Calculated properties

When the Mn<sub>Ga</sub>-Zn<sub>Ga</sub> complex in wurtzite GaN (P6<sub>3</sub>mc) (charge +1, spin 1, about Cs symmetry, nucleus: Ga with 4 N at 1.93 to 2.02 Å, 3.2 Å from the atom with the most spin, mean of 2 alike) is calculated with HSE, the quadrupole coupling eQVzz/h of ⁶⁹Ga is 24.2 MHz, the field-gradient asymmetry η is 0.14, the net spin on the atom (in its Voronoi cell) is 0.008 electrons, the net s spin on the atom (in its PAW sphere) is 0.003 electrons and the net p spin on the atom (in its PAW sphere) is 0.006 electrons.

We ran r²SCAN on an O atom (bonded to 4 In; 3.15 Å from the defect) (the lower in shift of 2 such) at an O vacancy (charge 0; the missing O was bonded to 3 In and 1 Zn; nearest metals In at 2.1 Å, Zn at 2.1 Å, In at 2.1 Å, In at 2.4 Å and In at 3.8 Å) in a-InZnO (In:Zn = 5:1) (remark: not checked against measurements; a learned potential made the glass; it may ionize in a larger cell; with the core hole its sign may differ) and found that its initial-state O 1s binding-energy shift (relative to its element's mean in the defect-free film) is -0.17 eV and its initial-state O 1s binding-energy shift (relative to the same atom without the defect) is 0.06 eV.

We ran r²SCAN on an In atom (bonded to 5 O at 2.02 to 2.34 Å) in amorphous mixed oxide of indium, gallium and zinc in the atomic proportions 5:1:3 (quenched, defect-free, sample ID 5) (remark: such values missed their lab check, which had only other elements; a learned potential made the glass) and found that its quadrupole coupling C_Q of ¹¹⁵In is -339 MHz and its field-gradient asymmetry η is 0.38.

We ran HSE on As<sub>i</sub> in stibnite Sb<sub>2</sub>S<sub>3</sub> (Pnma) (remark: a lower state may be missing; this method missed its lab check) and found that its lowest stable charge is -3 e.

We ran r²SCAN on C on Si's site next to Cl on C's site in 4H-SiC (P63mc) (4H polytype, charge 0, Cs symmetry) and found that its mean distance from C to 3 C neighbours (for the defect's C) is 1.615 Å and its net spin moment is 1 μB.

We ran LAK on r²SCAN geometries on a Ga atom (bonded to 4 O; 3.44 Å from the defect) at an O vacancy with one H 2.0 Å away (charge -1; as H on metal; the missing O was bonded to 1 In and 2 Ga; the metals nearest to the vacant site are Ga at 1.5 Å, In at 1.6 Å, Ga at 2.3 Å, Ga at 3.3 Å and Zn at 3.6 Å) in amorphous mixed oxide of indium, gallium and zinc in the atomic proportions 1:4:1 (remark: such values missed their lab check; a learned potential made the glass; metals trap two of the electrons, and in HSE06 such forms are almost never as stable as charge +1; the sign means little, as η is near 1) and found that its quadrupole coupling C_Q of ⁷¹Ga is 4.3 MHz.

When the ligand transfer F* + HI → I* + HF, which hands I to a top La atom (originally bonded to 9 F) on LaF<sub>3</sub>(0001) (1.33 nm² slab cell) is calculated with ωB97M-V//r²SCAN+rVV10 (remark: not checked against measurements; other bonds change too), the reaction energy (from the most strongly bound state found to the separated products) is 0.61 eV.

We ran LC-ωPBE-D3(BJ)/SMD//B3LYP-D4 with no outer waters on the aqueous conversion of [MoO3(HPO4)]²⁻ (tetrahedral, singlet, ligand bound by 1 phosphoryl O, protonated at phosphoryl O) to [MoO2(PO4)(OH)(H2O)]²⁻ (octahedral, singlet, ligand bound by 2 phosphoryl O) (balanced by liquid water; ligand, in any protonation state: phosphate) (remark: not checked against measurements) and found that its standard Gibbs energy change at 25 °C is 17.6 kJ/mol.

When a zero-bias MIM junction of FE HfO<sub>2</sub>(001) (Pca2_1) with Mo(110) on both sides (8 cation planes thick, bcc Mo strained to fit the film, abrupt single-domain model, polarization counted from cubic fluorite, with 1/2 O removed and 1/2 N added for each outermost cation at its top interface, polarized toward the top interface, at the interface that the polarization points toward) is calculated with r²SCAN+rVV10 (remark: not checked against measurements; the film reconstructed here), the areal density of contacts from the film's Hf to the electrode's Mo is 30.6 per nm², the shortest length of contacts from the film's Hf to the electrode's Mo is 2.76 Å and the mean length of contacts from the film's Hf to the electrode's Mo is 3.21 Å.

We ran HSE on Ca<sub>Al</sub> in alpha-Al<sub>2</sub>O<sub>3</sub> (charge 0, spin 1/2, about C1 symmetry, nucleus: Al with 6 O at 1.80 to 2.03 Å, 1.96 Å from the atom with the most spin) (remark: the isotropic part lacks core polarization) and found that its principal ²⁷Al hyperfine value (smallest in size) is -13.4 MHz, its principal ²⁷Al hyperfine value (middle in size) is -14.5 MHz and its principal ²⁷Al hyperfine value (largest in size) is -15.6 MHz.

We ran harmonic transition-state theory on r²SCAN+rVV10//rev-vdW-DF2 on the reaction Cu(Me-amd)* → Cu(CH3NC(CH3)NCH2)* + H* on Al-terminated θ-CuAl2(001) precovered with 15.7 Al per nm² (1.46 nm² cell, Me-amd: N,N'-dimethylacetamidinate) (remark: the same calculation in rev-vdW-DF2 missed its lab check on clean surfaces' barriers; the surface itself rearranges; an adsorbed state may be short-lived; no saddle was found on the path; may be too fast, as any rise to the separated fragments isn't counted) and found that its log10 of the forward rate constant in s⁻¹ (200 °C) is -1.4, its log10 of the forward rate constant in s⁻¹ (300 °C) is 1.2 and its log10 of the forward rate constant in s⁻¹ (400 °C) is 3.1.

We ran RPBE on Cr-doped Σ11 (113)[1-10] symmetric tilt grain boundary in fcc Cu (solute concentration at the boundary of 1 atom/0.85 nm²) (remark: only its sign in r2SCAN was checked against measurements) and found that its Rice-Wang change in the work of separation per solute atom (negative if embrittling) (solute at its most stable site on either fracture surface) is 0.21 eV.

We ran HSE on extra O atom at an interstitial site near the amorphous Hf<sub>0.5</sub>Zr<sub>0.5</sub>O<sub>2</sub>/amorphous SiO<sub>2</sub> interface (5.8 Å from interface 2 in a-Hf<sub>0.5</sub>Zr<sub>0.5</sub>O<sub>2</sub>, bonded to 2 O for q = +2 and to 1 Hf + 2 Zr for q = -2) (remark: one site in one model; its depth differs with its charge) and found that its net spin moment (charge state +1) is 1 μB, its length of the O atom's shortest bond, to O (charge state +1) is 1.309 Å, its intrinsic atomic orbital (IAO) charge of the O atom (charge state +1) is -0.09 e and its largest Hirshfeld spin of one atom, on O (charge state +1) is 0.65 μB.

When Mg<sub>In</sub> in bixbyite In<sub>2</sub>O<sub>3</sub> (In sublattice position coordinated by 6 O atoms, mean separation 2.19 Å, total spin magnetization 1 μB (charge state 0), 0 μB (charge state -1), metastable state of the -1 defect) is calculated with r²SCAN (remark: the same atoms are lower as another defect; the host also self-traps holes; such energies were too low in their lab check), the vertical photoionization energy (hole release from charge 0) is 1.15 eV.

When the reaction GaCl3(g) → GaCl2* + Cl* (dissociative adsorption; GaCl2 goes to the Al atom and Cl to the N atom) at two bonded surface atoms (bare Al and bare N) on clean AlN(11-20) slab (A<sub>cell</sub> = 1.07 nm²) is calculated with rev-vdW-DF2//r²SCAN+rVV10 (remark: not checked against measurements), the adsorption energy before reaction (negative if bound) is -3.23 eV.

When the P<sub>Si</sub>-Sn<sub>Si</sub> complex in α-quartz SiO<sub>2</sub> (P3<sub>2</sub>21) (charge 0, spin 1/2, about C1 symmetry, nucleus: O with 1 Si at 1.59 Å and 1 Sn at 1.97 Å, 1.97 Å from the atom with the most spin) is calculated with HSE, the isotropic ¹⁷O hyperfine coupling a is -52.8 MHz, the axial ¹⁷O hyperfine coupling b (A∥ = a + 2b) is -4.31 MHz, the quadrupole coupling eQVzz/h of ¹⁷O is -5.41 MHz, the field-gradient asymmetry η is 0.38, the net spin on the atom (in its Voronoi cell) is 0.029 electrons and the net s spin on the atom (in its PAW sphere) is 0.006 electrons.

We ran ωB97M-V//ωB97X-D3(BJ) on the gas-phase dissociative electron attachment e⁻ + VEt3(OH) → VEt2(OH) + C2H5⁻ (remark: not checked against measurements) and found that its thermochemical threshold energy at 0 K is 2.16 eV.

We ran PBEsol + non-self-consistent spin-orbit coupling on rescaled r²SCAN geometries on a free-standing 0.48 nm thick (110) film of ZrSi2 (Cmcm) (8 atomic layers, both faces Si-terminated and cut 0.37 Å above the next Si layer) (remark: partly reconstructed from the ideal cut) and found that its density of states at the Fermi level is 0.322 states/(eV atom).

When an ordered alloy with Zn on 1 of 16 Ge sites in Ge (Fd-3m) (neutral Ge15Zn cell of symmetry F-43m, in shear on (111) along [11-2], other stresses relaxed) is calculated with HSE06 on r²SCAN geometries (remark: not checked against measurements; a rough estimate, from a coarse k-mesh; earlier instabilities weren't tested), the ideal shear strength (estimated at r2SCAN's peak strain) is 5.69 GPa.

When Ga-site Fe in the core of the 90° Ga-core Shockley partial in GaSb (F-43m) (Burgers vector 1/6⟨112⟩, line along ⟨110⟩, glide plane (111), core structure: glide set, with the double-period reconstruction, one defect per 17.3 Å of line) is calculated with r²SCAN, the distance from Fe to its nearest atom (at the core, charge -1) is 2.64 Å, the Löwdin charge of Fe (at the core, charge -1) is 0.85 e, the Hirshfeld moment of Fe (at the core, charge -1) is 3.34 μB, the distance of its best site from the core's centre (charge -1) is 3.3 Å and the excess Voronoi volume of its best site in the clean core (charge -1) is 6.4 %.

We ran PBE0-D3(BJ) on r²SCAN+rVV10 geometries on the reaction Si-C + CH3OH → Si-OCH3 + H-C of one molecule with one Si-C bond in amorphous SiOCN with 11% H (modelled as Si40O40N18C10H14) (mean over 3 typical bonds) (remark: the same calculation in r2SCAN+rVV10 missed its lab check on reaction energies; the glass is a bond-switching model) and found that its reaction energy (from the free gas and the empty glass, negative if favourable) is 0.81 eV.

We ran a mean-field microkinetic model on r²SCAN+rVV10//rev-vdW-DF2 (worse than guessing on published processes) on thermal ALD of Ti5Si3 on Si/Ti-terminated Ti5Si3(0001) from TiF4, then SiH4, then H2 (doses: 10 Pa for 2 s then 100 Pa for 10 s then 100 Pa for 10 s, with 5 s purges) (remark: this model missed its lab check; some by-products' volatility is assumed; self-limited growth, off the film's composition; the outcome rests on a by-product's vapour pressure, which is very unsure) and found that its net Si growth per cycle (400 °C) is 7.1 atoms/nm² and its net Ti growth per cycle (400 °C) is 3.5 atoms/nm².

We ran B3LYP-D4/C-PCM on the second intermediate in the aqueous cleavage of the Si-O bond of SiF3-OSn(OH)3 (a cluster model of a silicate of Sn) by acid hydrolysis with H3O⁺ (3 further explicit waters, etchant at 1 mol/L, associative path; at this point: adduct) and found that its Si-O distance (bond to the leaving group) is 1.807 Å.

When the V_Co–H complex in CoSi<sub>2</sub> (Fm-3m) is calculated with r²SCAN+rVV10 on rescaled r²SCAN geometries (remark: not checked against measurements), the log10 of the vacancies per host atom needed to trap half of the H (100 °C) is -6.7, the log10 of the vacancies per host atom needed to trap half of the H (400 °C) is -4.0 and the log10 of the vacancies per host atom needed to trap half of the H (800 °C) is -2.8.